{"formula": "hexagonal K6Na3AlSb4 (potassium sodium aluminum antimonide)", "sg": "P63/mmc", "xc": "r²SCAN+rVV10", "rms vibrational amplitude of antimony in the c direction at 298 K [Å]": 0.142, "rms vibrational amplitude of antimony in a direction perpendicular to c at 298 K [Å]": 0.124}